Computed values

## Ir (fcc) sigma-9 (114)[1-10] symmetric tilt boundary containing O, one segregated atom for every 1.25 nm² of boundary
r2SCAN results
remark: this method missed its lab check
impurity segregation energy from substitutional solution in bulk iridium, energetically most favourable site (negative if bound): -1.52 eV